Simulation summary

Formula	Space group	Functional	Result
Ba2As2Se5	Ima2	r²SCAN+rVV10	normalized first moment of the occupied Se 4p projected density of states about the VBM -1.96 eV
Zn2FeV3O11	P-1, triclinic	r²SCAN+U	elastic stiffness C11 215 GPa; elastic stiffness C12 102 GPa; elastic stiffness C13 108 GPa; elastic stiffness C22 201 GPa; elastic stiffness C23 95.1 GPa; elastic stiffness C33 176 GPa